Simulation summary

free-standing HfO<sub>2</sub> slab (parent phase: monoclinic P21/c, orientation: (011), cation layers: 8), HF uptake: 3 per 37 Å² per face by r²SCAN+rVV10 (remark: not checked against measurements; sensitive to the arrangement of H; the k-mesh can miss a band edge) => ionisation energy (mean of both faces) 7.87 eV, electron affinity (mean of both faces) 3.10 eV, computed band gap (counting any surface states) 4.76 eV
free-standing (001) slab of polar orthorhombic (Pca21) ZrO<sub>2</sub> with 6 cation layers, ε<sub>biaxial</sub> = -1.5%, bare slab, polar axis ∥ [001], +/− faces defined by as-cut P by HSE06 on r²SCAN+rVV10 geometries (remark: not checked against measurements; the film left that phase as it relaxed, and what it became depends on the search; the k-mesh can miss a band edge) => ionisation energy (polarization's positive face) 8.32 eV, ionisation energy (polarization's negative face) 8.31 eV, electron affinity (polarization's positive face) 3.31 eV, electron affinity (polarization's negative face) 3.30 eV, computed band gap (counting any surface states) 5.01 eV